Calculated properties

formula & symmetry & system & theory & mean O–Al distance (defect O to 2 Al neighbours) [Å] \\
\hline
wurtzite AlN & P63mc & O on N's site next to a vacancy of N, charge -1, Cs symmetry & PBEsol at r2SCAN's lattice & 1.828 \\